Simulation summary

## hydrolytic Si–N scission mediated by aqueous H3PO4 in a Si(NH2)3-N(SiH3)2 cluster representing silicon nitride, 3 additional explicit H₂O, etchant at 1 mol L⁻¹, associative reaction path
ωB97M-V/C-PCM//B3LYP-D4 results
remark: this method missed its lab check; in ωB97M-V/SMD it lies below a neighboring minimum, so is no barrier from that side
Gibbs free energy of TS5 (H transfer) relative to the separated reactants at 25 °C: -31.8 kJ/mol

## the aqueous cleavage of the Ge-O bond of Ge(OH)F2-OSiH3 (a cluster model of SiGe's oxide) by water, 3 further explicit waters, in pure water, associative path
ωB97M-V/SMD//B3LYP-D4 results
remark: this method missed its lab check
ΔG(TS5, Ge-O breaking) at 25 °C relative to separated reactants: 11.9 kJ/mol
G_rel of the product complex (25 °C, reference: infinitely separated reactants): 1.8 kJ/mol